First-principles data

Compound	Symmetry	Case	Functional	Nearest-neighbor Ge-W distance (charge state 0) [Å]	off-center distance of the Ge dopant, charge state 0 [Å]	Nearest-neighbor Ge-W distance (charge state -1) [Å]	off-center distance of the Ge dopant, charge state -1 [Å]
2H-tungsten disulfide	P6_3/mmc, No. 194	Ge dopant on a S site (Ge_S)	r2SCAN+rVV10	2.54	0.27	2.53	0.20